DFT results

Formula, System, Theory, Remark, Hill bulk modulus [GPa], Hill shear modulus [GPa]
Hf0.75Zr0.25O2 (polar orthorhombic Pca2₁) doped with Mg on 3.12% of the cation sublattice and charge-balanced by vacancies on 1.56% of O sites, "stress-free, one quasi-random Hf23Zr8MgO63 cell", DFT-LDA, not checked against measurements, 228, 110